Simulation summary

Compound & System & Theory & Remark & Result \\
\hline
freestanding (001)-oriented ZrO2 thin film 6 cation layers thick, cut from the ferroelectric orthorhombic Pca2_1 phase & polar axis c, with 1 × (O²⁻ added on the positive face and O²⁻ taken off on the negative face) per 27 Å² cell, faces named by its polarization as cut & one-shot HSE06 on r2SCAN+rVV10 orbitals and geometries & not checked against measurements; the film left that phase as it relaxed, and what it became depends on the search; the k-mesh can miss a band edge & electron affinity (EA) on the face with positive polarisation charge 2.92 eV \\
free-standing rutile (P42/mnm) TiO2(110) slab with 6 cation layers & 2×1 cell, bare faces, 2 yttrium in place of titanium and 1 oxygen vacancy per 38 Å² cell, dopants in the middle layers & one-shot HSE06 on r2SCAN+rVV10 orbitals and geometries & not checked against measurements; one-shot gaps come out too wide in this compound; the k-mesh can miss a band edge & depth of the conduction band minimum below the higher of the two surface vacuum levels 4.91 eV; E_vac − E_CBM on the side where the vacuum level is lower 4.26 eV; calculated band gap (counting any surface states) 3.59 eV \\